First-principles data

[ωB97X-D3(BJ)] protolytic elimination of HN(CH₃)₂ from SiH₃N(CH₃)₂ + CH₃SH to form SiH₃SCH₃ in the gas phase: length of the newly formed Si–S bond in the first product = 2.12 Å, Mayer bond order of the first product's new silicon–sulfur bond = 1.14, q_Si (Hirshfeld, product 1) = 0.28 e, distance between the newly bonded H and N atoms in the second product = 1.01 Å, Mayer bond order of the second product's new hydrogen–nitrogen bond = 0.98